DFT results

compound & system & functional & remark & result \\
\hline
volume diffusion of hydrogen in rhodium & - & DFT-PBEsol & the same calculation in r2SCAN missed its lab check & energy of the substitutional H above the most stable state of H there 1.60 eV; energy of the interstitial H above the most stable state of H there 0.00 eV \\
gas-phase dissociative electron attachment e⁻ + Ti(CH2SiMe3)Cl3 → TiCl3⁻ + CH2SiMe3 & - & ωB97M-V//ωB97X-D3(BJ) & not checked against measurements & thermochemical threshold energy at 0 K 0.09 eV \\
elementary step SiH2OH* + * → SiH2* + OH* on W(110) & - & rev-vdW-DF2 & - & O-Si distance in the transition state (breaking bond) 2.55 Å; magnitude of the transition state's imaginary frequency (rigid slab) 104 cm-1; net Bader charge on the adsorbate in the transition state -0.80 e; zero-point correction to the forward barrier 0.00 eV \\
α-AlF3(01-12), six-coordinated site & ligand transfer F* + SiCl3(CH3) → Cl* + SiFCl2(CH3), which hands Cl to a top Al atom (originally bonded to 6 F), lateral cell area of 1.92 nm² & ωB97M-V//r2SCAN+rVV10 & r2SCAN+rVV10 missed its lab check on barriers; a higher saddle may lie on the way; the barrier may be largely the molecule's release from another site; the saddle may be that of another motion & activation barrier (from the adsorbed state) 0.63 eV; transition-state energy (relative to the separated reactants) -0.21 eV; reverse barrier (from the adsorbed products) 1.26 eV; overall barrier (largest rise from any state to a later one, desorption included) 1.28 eV \\
wurtzite Al0.67Sc0.33N containing 2.08 at.% boron relative to total cations & zero pressure, single Al31Sc16BN48 SQS realization, uniform (no nucleation or domain walls) switching through the layered hexagonal structure & DFT-r2SCAN & the same calculation in r2SCAN+rVV10 missed its lab check; real films switch at far lower fields & intrinsic coercive field from the path's steepest slope (forward) 16.4 MV/cm; intrinsic coercive field from the path's steepest slope (backward) 14.9 MV/cm \\
Ta vacancy in amorphous Ru37Ta37N26 & average over sites & PBEsol on r2SCAN geometries & not checked against measurements; a learned potential made the glass; only 2 sites gave a value; sites were chosen for an easy hop of the host's atom & formation energy (against bulk Ta) 2.72 eV \\
TaN(001)/a-HfO2/TaN(001) (+4.8 O/nm²) & Hf atom (bonded to 7 O at 2.04 to 2.38 Å and 1 N at 2.36 Å; 2.5 Å into the amorphous HfO2 from the electrode's outer plane) in a stack & PBEsol ΔSCF on r2SCAN geometries & atoms' shifts narrowly missed their lab check; one small model of the interface; the stack has a lower, rebuilt form; a final state screened by an electron from the metal, up to 1 eV under the poorly screened one; the oxide's binding energies are probably too high & difference of the Hf 4f binding energy from that of gaseous HfF4 (the solid's counted from the Fermi level, and the gas's from the vacuum level) -8.25 eV \\
W_Ta in a-Ta36Si14N50 & average over sites & DFT-r2SCAN & not checked against measurements; a learned potential made the glass; only 1 site gave a value & substitution energy (against bulk W and bulk Ta) 1.08 eV \\
bare, unpassivated NiSi(010) (space group No. 62, Pnma setting, b shortest) & N atom (bonded to C and N, and to Si of the surface) of intact adsorbed benzotriazole, at a coverage of 0.89/nm² & r2SCAN on r2SCAN+rVV10 geometries & the thin slab distorts; the surface is metastable, as it has a lower form & Bader charge of N (ground state) -1.10 e; Bader charge of N (with the core hole, counting its charge) -1.04 e; adsorbate's gain of Bader electrons with the core hole (which overstates the charge transfer) 0.60 \\
Si2H6/Mo(321) & - & rev-vdW-DF2 & this method missed its lab check; some starts fell apart, so it may be short-lived & adsorption energy (negative if bound) -2.76 eV; formation energy (against SiH4(g) and H2(g)) -2.65 eV \\
isolated neutral Ni–Lu diatomic system & lowest state found, E(AB) − E(A) − E(B) & scalar-relativistic PBE0 & not checked against measurements & interaction energy (1.3 Å apart) 25.97 eV; interaction energy (1.4 Å apart) 14.48 eV; interaction energy (1.5 Å apart) 7.541 eV; interaction energy (1.6 Å apart) 3.392 eV; interaction energy (1.8 Å apart) -0.533 eV; interaction energy (2 Å apart) -1.820 eV \\
gas-phase dissociation SiF4(PMe3) → SiF4 + PMe3 & - & r2SCAN-D4//ωB97X-D3(BJ) & not checked against measurements & bond dissociation energy at 0 K 0.29 eV \\
reaction H2* + Br* → HBr* + H* on Si/Ti-terminated C54-TiSi2(131) (axes a < b < c) & - & RPBE//rev-vdW-DF2 & not checked against measurements & reaction energy (each species adsorbed separately) 2.03 eV \\
gaseous IrBr(CO)2 & name: bromodicarbonyliridium & binary-encounter-Bethe (BEB) theory on Hartree-Fock orbitals with an ωB97M-V threshold & not checked against measurements; Hartree-Fock's electronic state may differ from DFT's & electron-impact ionization rate coefficient (Maxwellian electrons, kT = 2 eV) 3.6e-16 m³/s; electron-impact ionization rate coefficient (Maxwellian electrons, kT = 3 eV) 2.9e-15 m³/s; electron-impact ionization rate coefficient (Maxwellian electrons, kT = 5 eV) 1.8e-14 m³/s; electron-impact ionization rate coefficient (Maxwellian electrons, kT = 10 eV) 9.3e-14 m³/s \\
amorphous-phase InGaZnO4 & Zn atom (bonded to 5 O; 3.75 Å from the defect) at interstitial H (charge -1; as a hydroxyl; nearest metals Zn at 2.3 Å, Zn at 2.5 Å, Ga at 2.6 Å, Zn at 2.6 Å and Ga at 2.7 Å) & LAK on r2SCAN geometries & such values missed their lab check; a learned potential made the glass; metals trap two of the electrons, and in HSE06 such forms are almost never as stable as charge +1 & quadrupole coupling C_Q of ⁶⁷Zn -15.4 MHz \\
layered hexagonal AlN alloyed with B (16.7% of the cation sublattice), flat layers imposed & pinned to the wurtzite polymorph's (0001) surface mesh, biaxial in-plane strain of -3%, cation disorder from a single Al40B8N48 SQS & DFT-r2SCAN & not checked against measurements & energy relative to the wurtzite film 456.6 meV per formula unit \\